According to DFT (r2SCAN), a stack of monoclinic HfO2(010) between W(110) electrodes (interface 1) (remark: one small model of the interface) has a W-Hf bonds per unit interface area, from electrode W to oxide Hf of 6.6 per nm², a mean W-Hf bond length across the electrode/oxide interface of 3.27 angstrom, a W-O bonds per unit interface area, from electrode W to oxide O of 12.2 per nm² and a mean W-O bond length across the electrode/oxide interface of 2.13 angstrom.